bare MgO(100), etch step CF3I(g) → CF3 (on 2 Mg and 1 O) + I (on 2 Mg) (CF3I breaking its C-I bond), 1.41 nm² cell by r2SCAN+rVV10 => zero-point energy correction to the barrier relative to the adsorbed reactant -0.04 eV, zero-point energy correction to the TS energy with respect to the isolated reactants -0.03 eV, zero-point energy correction to the adsorption energy prior to reaction 0.01 eV, ZPE correction to ΔE_rxn (product relative to separated reactants) 0.05 eV
Ge(111), with one Cl on each top Ge atom, etch step (*Ge)3GeCl + HCl(g) → (*Ge)2GeCl2 + *GeH (HCl breaking the Ge-Ge back bond), 1.25 nm² cell by r2SCAN+rVV10 => ZPE correction to the activation energy from the adsorbed state -0.06 eV, ZPE correction to the transition-state energy (vs. separated reactants) -0.04 eV, ZPE correction to the adsorption energy before reaction 0.02 eV, ZPVE correction to ΔE_rxn (product relative to separated reactants) 0.06 eV
clean Si(001) 2×1, reaction Si2H6(g) → Si2H5* + H* (dissociative adsorption) at facing atoms of two dimer rows (bare Si and bare Si), 2.36 nm² simulation cell by r2SCAN+rVV10 (remark: the saddle may be that of another motion) => ZPE correction to the activation barrier, relative to the adsorbed state 0.00 eV, ZPE correction to the transition state energy, referenced to the separated reactants 0.03 eV
bare InP(110) surface, etch step *InF + F2(g) → *InF-F + F (on 1 P) (F2 splitting its F-F bond; once the site has reacted with 1 F2), in-plane supercell area: 1.47 nm2 by r2SCAN+rVV10 (remark: the saddle covers only a later part of the step) => zero-point vibrational energy correction to the reaction barrier from the path's starting geometry 0.00 eV, ZPE correction to the transition-state energy (vs. separated reactants) 0.04 eV